GGA-PBEsol run on Ba2PbBr3I3 in P3 finished: atomic volume = 33.9 Å³ per atom
HISS+SOC run on NaZnPbSb in F-43m, on the lattice of NaHgPbSb finished: calculated Eg = 0.00 eV